Simulation summary

## Al₂CaO₄ (P2₁/c), Ca antisite on the Al site, 4e site at (0.3, 0.1, 0.89), most favorable growth conditions for the defect
r2SCAN with HSE06 band edges results
energy of defect formation with the Fermi level at the gap centre: 2.07 eV